Calculated properties

At the r²SCAN+rVV10 level, Ni substituting for Si in B20 CoSi [P213] (1 in 16) (remark: doubtful: the moment doesn't fit the electron count, so bands are partly filled on this k-mesh) shows a net spin moment of the cell of 5.556 μB and a largest spin moment on one atom of 0.736 μB.
At the r2SCAN meta-GGA level, In substituting for Ti in Ti2SnO6 [P-31m] (1 in 6) shows a net spin moment of the cell of 1 μB and a largest spin moment on one atom of 0.087 μB.
At the r2SCAN meta-GGA level, a substitutional Pt impurity at the Mn site in orthorhombic MgMn$_2$O$_4$ [Fddd, #70] (site fraction 1/8) shows a net spin moment of the cell of 3 μB and a largest spin moment on one atom of 3.419 μB.
At the r²SCAN+D3(BJ) level, a substitutional P impurity at the S site (site 2 of 6) in monoclinic ScAs$_3$S$_6$ [P2$_1$/m, #11] (site fraction 1/24) shows a net spin moment of the cell of 1 μB and a largest spin moment on one atom of 0.399 μB.
According to DFT (PBEsol), triclinic U$_2$SiGeO$_7$N [P1, #1] (two widely spaced dopants) has a net spin moment of the cell of 6 μB, a largest spin moment on one atom of 1.286 μB and an interaction energy of the pair (negative for attraction) of 0.343 eV.
According to r²SCAN+D3(BJ), a substitutional Nb impurity at the Zr site in orthorhombic Cs$_2$ZrSe$_3$ [Cmcm, #63] (site fraction 1/4) has a net spin moment of the cell of 1 μB and a largest spin moment on one atom of 0.621 μB.
According to r2SCAN meta-GGA, a substitutional Na impurity at the Sr site in orthorhombic SrY$_2$O$_4$ [Cmcm, #63] (site fraction 1/4) has a net spin moment of the cell of 1 μB and a largest spin moment on one atom of 0.135 μB.
According to HISS, a substitutional C impurity at the B site in cubic Ta$_2$Co$_6$B [Fm$\bar{3}$m, #225] (site fraction 1/4) has a net spin moment of the cell of 13.26 μB and a largest spin moment on one atom of 1.125 μB.
According to HISS, a substitutional I impurity at the Se site in 1T-VSe$_2$ (site fraction 1/18) has a net spin moment of the cell of 11.05 μB and a largest spin moment on one atom of 1.945 μB.
At the PBEsol+U level, a substitutional Cu impurity at the Ge site in γ-Mg$_2$GeO$_4$ (25% Cu substitution) shows a net spin moment of the cell of 2.999 μB and a largest spin moment on one atom of 0.980 μB.
According to mBEEF, Os substituting for Fe in FePd5Sb [P4/mmm] (1 in 4) (remark: doubtful) has a net spin moment of the cell of 1.503 μB.
According to HSE06 hybrid DFT, a neutral vacant As site (next to 3 Al and 1 In) in trigonal InGaAlAs$_3$ [P3m1, #156] (24 atoms per supercell) (remark: doubtful) has a net spin moment of the cell of 0.500 μB and a largest spin moment on one atom of 0.033 μB.
At the DFT (PBEsol) level, a neutral vacant K site in B1 KH (32 atoms per supercell) shows a net spin moment of the cell of 0.998 μB and a largest spin moment on one atom of 0.042 μB.
At the DFT (PBEsol) level, Ta substituting for U in UMoB4 [Cmmm] (1 in 4) (remark: doubtful) shows a net spin moment of the cell of 0.000 μB.
At the Hartree-Fock level, a neutral vacant Cs site in orthorhombic Cs$_2$Pd$_2$CoS$_4$ [Fmmm, #69] (36 atoms per supercell) shows a net spin moment of the cell of 3 μB and a largest spin moment on one atom of 1.043 μB.
At the DFT-LDA level, the neutral H interstitial in trigonal LiRuF$_6$ [P312, #149] (24 atoms per supercell) shows a net spin moment of the cell of 8 μB and a largest spin moment on one atom of 1.865 μB.